First-principles data

Q: What does DFT-r2SCAN give for Hf2SeS2 (Immm)?
A: The ρ × λ (worst axis) is 36.0 ×10⁻¹⁶ Ω m².

Q: What does r²SCAN+rVV10 give for AuSnGeAs (R3m)?
A: The ρ × λ (worst axis) is 18.7 ×10⁻¹⁶ Ω m².